Within PET-OMat-S (machine-learned potential), Cd1 Ir4 (R-3m) (+0.75% biaxial strain parallel to (0001)) is found to have a V/N of 16 Å3/atom.